* Au$_{3}$In$_{3}$N$_{2}$As$_{2}$ in #99: PBEsol volume per atom 19.1 Å³ per atom
* PbSc$_{2}$ZrO$_{6}$ in #14: PBE (remark: doubtful) hole conductivity effective mass (directional harmonic mean) 2.550 m₀
* Li$_{6}$MgF$_{8}$ in #225, (110) biaxial strain, ε = -1%: PBEsol D$_{calc}$ 2.702 g cm⁻³, mean NN distance 1.981 Å, shortest center-to-vertex distance in the F coordination polyhedron 1.935 Å, d$_{max}$ from F to its first coordination shell 2.047 Å, lattice strain perpendicular to the (110) planes 0.523 %
* Ni$_{7}$Au in #225: PBEsol D$_{calc}$ 11.18 g cm⁻³, mean NN distance 2.518 Å, unit-cell parameter a 7.121 Å, mean Au-site bond distance (CN = 12) 2.518 Å
* ordered AlP$_{0.5}$As$_{0.5}$ in #160: PBE theoretical direct band gap 2.105 eV
* Li$_{2}$BiNbO$_{6}$ in #148: PBE elastic stiffness constant C$_{13}$ 84.00 GPa, elastic stiffness constant C$_{33}$ 191.0 GPa, elastic stiffness constant C$_{44}$ 86.11 GPa, ν$_{VRH}$ 0.241, aggregate compressional wave velocity V$_{P}$ 6.069 km/s, v$_{t}$ (polycrystal) 3.545 km/s
* In$_{2}$AlAs$_{3}$ in #156: MACE-MPA-0 (machine-learned potential) enthalpy of formation -0.30 eV/atom
* Mo$_{2}$IrCo in #156: MACE-MPA-0 (machine-learned potential) elastic stiffness constant C$_{11}$ 314.1 GPa, elastic stiffness constant C$_{12}$ 230.6 GPa, elastic stiffness constant C$_{13}$ 126.8 GPa, elastic stiffness constant C$_{33}$ 363.4 GPa, elastic stiffness constant C$_{44}$ 0.50 GPa
* InYAl2N4 in Pmm2: LDA hole conductivity effective mass (directional harmonic mean) 0.208 m₀
* MgInAlO$_{4}$ in #160: PBE enthalpy of formation -2.37 eV/atom
* Sn3GeSi2N8 in Pm, -0.75% biaxial strain in the (100) plane: LDA theoretical energy gap 1.49 eV
* Li$_{3}$LaBi$_{2}$ in #164, (0001)-plane biaxial strain: +2%, cell clamped out of plane: PBE+D3(BJ) (remark: doubtful: the gap is so narrow that the bands may be crossed or inverted) theoretical energy gap 0.02 eV